DFT results

Within r2SCAN meta-GGA, AlYLa2 (space group P4/mmm, No. 123) is found to have a volume of 30 Å³/atom.